First-principles data

When the (100) surface of Si0.5Ge0.5, reconstructed p(2×2) with buckled dimers and initially bare, after adsorbing 6.5 H per square nanometre (1.23 nm^2 surface supercell) is calculated with r²SCAN+rVV10 (remark: from a provisional projection; one random arrangement of the alloy), the mean H-Ge ICOHP for added H bonded to 1 Ge is -6.07 eV and the ICOBI-derived mean bond order of H–Ge bonds formed by added H having 1 Ge in the first coordination shell is 0.93.